First-principles data

Sc3Rh2IrSn3 [P-62m] / DFT (r2SCAN) / mean Bader basin volume (Sc): 11.1 Å³ / mean Bader basin volume (Rh): 24.7 Å³ / mean Bader basin volume (Ir): 23.1 Å³ / mean Bader basin volume (Sn): 21.4 Å³